[PBEsol] C2CrTi (R3m, no. 160): E_form = -0.5 eV per atom
[TM] ordered Rb0.8K0.2H (R-3m, no. 166): E_form = -0.2 eV per atom
[HSE06] ordered TaW0.5Mo0.5C (Pm, no. 6) (remark: doubtful: it includes the strain energy of another functional's geometry): E_form = -0.4 eV per atom
[BLYP] CaHfO6Sc2 (R-3, no. 148): E_form = -3.7 eV per atom
[PBEsol] Mo2S3Se (Imm2): E_form = -0.7 eV per atom
[BEEF-vdW] BiSbSc3Te (C2/c, no. 15): E_form = -0.9 eV per atom
[PBEsol] C2Nb2V (R-3m, no. 166): E_form = -0.5 eV per atom
[PET-OMat-S (machine-learned potential)] As4AuZr2 (P-4m2, no. 115): E_form = -0.7 eV per atom
[rMS-RPBEl] AgK2Rb2F5 (C2/m) (remark: doubtful: it includes the strain energy of another functional's geometry): E_form = -2.1 eV per atom
[BEEF-vdW] LiAgAl2TeSe3 (Cm): E_form = -0.8 eV per atom
[r2SCAN] Al3CoNiPt (P4mm, no. 99): E_form = -0.7 eV per atom
[SevenNet-0 (machine-learned potential)] B4Ca2Cu2Rh3 (Fmmm, no. 69): E_form = -0.4 eV per atom
[PET-OMat-S (machine-learned potential)] PTe (I4/mmm, no. 139): E_form = 0.2 eV per atom
[SevenNet-0 (machine-learned potential)] AgF6GeTl (P312, no. 149): E_form = -2.0 eV per atom
[HSE06] MoNbSi6Ti (P2, no. 3) (remark: doubtful: it includes the strain energy of another functional's geometry): E_form = -0.6 eV per atom
[LDA] Pd4Sb4Zr3 (I-42m, no. 121) (remark: doubtful: it includes the strain energy of another functional's geometry): E_form = -0.8 eV per atom
[LDA] Hf3MoRu2 (P4/mmm, no. 123): E_form = -0.5 eV per atom
[r2SCAN+D4] InBrCl2 (P1): E_form = -1.4 eV per atom
[PBEsol] La3Au3SbP2H3 (R3): E_form = -0.8 eV per atom
[PBEsol] BaSrGa4O8 (P-31m): E_form = -2.3 eV per atom
[N12] LiRhSSe (R3m, no. 160): E_form = -0.6 eV per atom
[vdW-DF3-opt1] ReS3SeW (P3m1, no. 156): E_form = -0.6 eV per atom
[HSE06] ordered ZnS0.5Se0.25Te0.25 (P3m1, no. 156): E_form = -0.8 eV per atom
[BLYP+SOC] ordered W1.5Mo0.5Ru (P4/mmm, no. 123) (remark: doubtful: it includes the strain energy of another functional's geometry): E_form = 0.2 eV per atom
[r2SCAN] Ag2CaS4Si (I-42m, no. 121): E_form = -0.9 eV per atom
[HSE06] ordered Zr2CTe0.5Se0.5 (P-6m2, no. 187): E_form = -1.2 eV per atom
[SG4] SnZr2 (Cmmm, no. 65): E_form = -0.6 eV per atom
[r2SCAN+rVV10] ordered Sn0.25Ge0.75Te (P3m1, no. 156): E_form = 0.0 eV per atom
[LDA] ordered In0.6Ga0.4P0.4Sb0.6 (C2, no. 5) (remark: doubtful: it includes the strain energy of another functional's geometry): E_form = -0.2 eV per atom
[MACE-MPA-0 (machine-learned potential)] ZrTiN2O (C2/m): E_form = -2.0 eV per atom
[mBEEF] Ag2LaPd4 (I4/mmm, no. 139) (remark: doubtful: it includes the strain energy of another functional's geometry): E_form = -0.5 eV per atom
[r2SCAN+rVV10] CoS (F-43m, no. 216): E_form = -0.4 eV per atom; vs experiment: CoS (α): formation enthalpy = -19.8 kcal/mol, or -0.429 eV/atom (298 K)